Computed values

C1 Si1 Ta1 W1 (#160) was studied in rSCAN, where its electronic density of states near the Fermi level (within about 0.2 eV) equals 0.702 states/eV per atom and its Fermi velocity averaged over the Fermi surface equals 4.311 10⁵ m/s.
B4 C4 La1 Y1 (#83) was studied in DFT (PBE), where its electronic density of states near the Fermi level (within about 0.2 eV) equals 0.191 states/eV per atom.
Within WC, rhombohedral Bi (under +4.5% shear between [0001] and [112̄0]) (remark: doubtful: the average over energy may be far from the value at the Fermi level itself, and can even change the other way) is found to have an electronic density of states near the Fermi level (within about 0.2 eV) of 0.093 states/eV per atom.
Within DFT (PBEsol), Ni1 Pb2 Se2 Te1 (#156) is found to have an electronic density of states near the Fermi level (within about 0.2 eV) of 0.529 states/eV per atom.